Calculated properties

Crystal & Functional & d_Mo–H of the adsorbed species [angstrom] \\
\hline
Mo(EtCp)2 adsorbed on Mo(110) & rev-vdW-DF2 & 2.17 \\